Compound, Case, Theory, Remark, Nuclear quadrupole coupling constant C_Q of ⁶⁷Zn [MHz]
amorphous Ga-Zn oxide (Ga:Zn = 1:5), "Zn atom (bonded to 4 O; 3.53 Å from the defect) at interstitial H (charge +1; as a hydroxyl; nearest metals Zn at 2.4 Å, Zn at 2.4 Å, Zn at 2.5 Å, Zn at 2.5 Å and Zn at 2.7 Å)", LAK on r2SCAN geometries, such values missed their lab check; a learned potential made the glass, 32.7